First-principles data

[HSE06 ΔSCF on r2SCAN geometries] amorphous InGaZnO4 (a-InGaZnO4), Zn atom (neighbours O at 1.86, 1.88 and 1.91 Å; nearest metal Zn at 2.74 Å; 2.52 Å from the defect) at an O vacancy (charge +2; the missing O was bonded to 1 In, 1 Ga and 2 Zn; nearest metals Zn at 1.9 Å, Ga at 2.1 Å, Zn at 2.5 Å, In at 3.0 Å and Ga at 3.1 Å) (remark: not checked against measurements; a learned potential made the glass; without the cell's charged background, about 0.2 eV higher per unit of positive charge): Zn 2p BE shift vs. mean Zn BE of the defect-free film = 1.25 eV